Formula  Case  Theory  Remark  k_B T² d ln k_des/dT for the gaseous product at 250 °C [eV]  log10(A_des / s⁻¹) for the gaseous product at 250 °C  log10 of the rate coefficient for desorption of the gaseous product in s⁻¹ at 250 °C
amorphous SiO2 with 4.1×10¹⁴ OH/cm²  reaction O-H* + Hf(NMe2)4 → O-Hf(NMe2)3* + HNMe2 (Hf(NMe2)4 = tetrakis(dimethylamido)hafnium) at a full inhibitor layer of bis(dimethylamino)dimethylsilane (bound by SiMe2(NMe2)2 + H* → SiC4H12N* + C2H7N; 2.1 per nm²), less one molecule per cell,, 1.45 nm² supercell, gas pressure 10 Pa  transition-state theory on r²SCAN+rVV10  not checked against measurements; one patch of a glass that a learned potential made; the reference layer relaxed to a lower form; the slab has a lower form; with estimated vibrations  0.55  16.8  11.5